Computed values

Crystal	System	Method	Remark	O-La distance in the product between the atoms that were meant to bond [Å]
LaF3(0001)	ligand transfer F* + Sn(acac)2 → acac* + SnF(acac), which hands acac to a top La atom (originally bonded to 9 F), 1.33 nm² cell	r²SCAN+rVV10	the ligand ends on another atom	3.53